crystal & system & functional & remark & result \\
\hline
CHCC(a) → CH(a) + C2(a) at the Si-terminated CoSi$_{2}$(111) surface & - & harmonic transition-state theory on r2SCAN+rVV10//rev-vdW-DF2 & the same calculation in rev-vdW-DF2 missed its lab check on barriers & log10(k$_{f}$/s⁻¹) at 200 °C -1.6; log10(k$_{f}$/s⁻¹) at 300 °C 1.1; log10(k$_{f}$/s⁻¹) at 400 °C 3.0; log10 of the reverse rate constant in s⁻¹ at 300 °C, per site at unit coverages 8.0 \\
dissociation of adsorbed AlFI$_{2}$ into adsorbed AlI$_{2}$ and F on the Al/Ir-terminated IrAl(110) surface & - & harmonic transition-state theory on r2SCAN+rVV10//rev-vdW-DF2 & the same calculation in rev-vdW-DF2 missed its lab check on barriers; further bonds break past the saddle & log10(k$_{f}$/s⁻¹) at 200 °C -5.0; log10(k$_{f}$/s⁻¹) at 300 °C -1.9; log10(k$_{f}$/s⁻¹) at 400 °C 0.2; log10 of the reverse rate constant in s⁻¹ at 300 °C, per site at unit coverages 11.4; log10 of the reactive uptake coefficient per gas-surface collision at T = 300 °C 0.0 \\
MoOI$_{4}$(ads) → MoI$_{4}$(ads) + O(ads) on hexagonal MoSi$_{2}$(10$\bar{1}$1) (Si termination) & - & harmonic transition-state theory on r2SCAN+rVV10//rev-vdW-DF2 & the same calculation in rev-vdW-DF2 missed its lab check on barriers; the saddle has no imaginary mode on a rigid slab; further bonds break past the saddle & log10(k$_{f}$/s⁻¹) at 200 °C 9.4; log10(k$_{f}$/s⁻¹) at 300 °C 10.0; log10(k$_{f}$/s⁻¹) at 400 °C 10.3; log10 of the reactive uptake coefficient per gas-surface collision at T = 300 °C 0.0 \\
Cl elimination from adsorbed cyclo[CH(SiCl$_{2}$)CHCHCHCH] to adsorbed cyclo[CH(SiCl)CHCHCHCH] plus adsorbed Cl on the Si-terminated NbSi$_{2}$(10$\bar{1}$2) surface & - & harmonic transition-state theory on optB88-vdW//rev-vdW-DF2 & the same calculation in rev-vdW-DF2 missed its lab check on barriers & log10(k$_{f}$/s⁻¹) at 200 °C 11.5; log10(k$_{f}$/s⁻¹) at 300 °C 11.8; log10(k$_{f}$/s⁻¹) at 400 °C 11.9; log10 of the reverse rate constant in s⁻¹ at 300 °C, per site at unit coverages 9.3 \\
reaction Ru(EtCp)* → Ru* + (EtCp)* on Ru(0001) & - & harmonic transition-state theory on r2SCAN+rVV10//rev-vdW-DF2 & the same calculation in rev-vdW-DF2 missed its lab check on barriers; DFT didn't follow the whole path & log10(k$_{f}$/s⁻¹) at 200 °C 1.8; log10(k$_{f}$/s⁻¹) at 300 °C 3.6; log10(k$_{f}$/s⁻¹) at 400 °C 4.8; log10 of the reverse rate constant in s⁻¹ at 300 °C, per site at unit coverages 3.4 \\
MoO(OH)(a) → MoO(a) + OH(a) at the Si-terminated Mo$_{3}$Si(110) surface & - & harmonic transition-state theory on optB88-vdW//rev-vdW-DF2 & the same calculation in rev-vdW-DF2 missed its lab check on barriers & log10(k$_{f}$/s⁻¹) at 200 °C 4.5; log10(k$_{f}$/s⁻¹) at 300 °C 6.1; log10(k$_{f}$/s⁻¹) at 400 °C 7.1; log10 of the reverse rate constant in s⁻¹ at 300 °C, per site at unit coverages 9.1 \\
IrCl₃* + H* -> IrCl₂* + HCl* on Ir (111) & - & harmonic transition-state theory on rev-vdW-DF2 & this method missed its lab check on barriers; only an estimate, as no saddle converged & lg(k$_{f}$/s⁻¹) at 200 °C, site-normalised, unit coverages 3.4; lg(k$_{f}$/s⁻¹) at 300 °C, site-normalised, unit coverages 5.3; lg(k$_{f}$/s⁻¹) at 400 °C, site-normalised, unit coverages 6.7 \\
reaction Pt(cod)* → Pt* + cod* on Si-terminated PtSi(011) (axes b < a < c) & cod: 1,5-cyclooctadiene & harmonic transition-state theory on optB88-vdW//rev-vdW-DF2 & the same calculation in rev-vdW-DF2 missed its lab check on barriers; the saddle has no imaginary mode on a rigid slab & log10(k$_{f}$/s⁻¹) at 200 °C -5.0; log10(k$_{f}$/s⁻¹) at 300 °C -2.0; log10(k$_{f}$/s⁻¹) at 400 °C 0.2; log10 of the reverse rate constant in s⁻¹ at 300 °C, per site at unit coverages 1.6 \\